DFT results

## Si3H8 adsorbate on Ru/Si-terminated RuSi(110) in the CsCl structure
rev-vdW-DF2 results
remark: an adsorbate has partly split
shortest bond from adsorbate Si to surface Ru: 2.41 Å
shortest bond from adsorbate H to surface Ru: 1.74 Å
longest Si-H bond length within the adsorbate: 1.70 Å
longest Si-Si bond length within the adsorbate: 2.87 Å

## Ru(10-10) with adsorbed SiH4 and no other surface species or termination layer, coverage 1.09 per nm², reacted: split into SiH (on Ru) and 3 × H (on Ru), 3 Si-H bonds opened
vdW-DF2 results
shortest bond from adsorbate Si to surface Ru: 2.47 Å

## SiCl2 adsorbate on a clean RuAl(110) substrate, adsorbed without dissociation, 1.00/nm²
vdW-DF2 results
remark: at best metastable, as a reacted form is lower in r2SCAN+rVV10
shortest bond from adsorbate Si to surface Ru: 2.42 Å